{"formula": "Zn in place of Al at the 180° domain wall on (11-20) in wurtzite AlN", "case": "the armchair inversion boundary, charge -1, one defect per 107 Å² of wall", "xc": "r2SCAN+rVV10", "shortest bond length of Zn at its most favourable position at the domain wall [Å]": 2.01, "Q_B(Zn), lowest-energy site at the wall [e]": 1.09, "shortest bond distance around Zn in the more stable domain [Å]": 2.01, "Bader partial charge of the zinc atom in its preferred domain [e]": 1.09}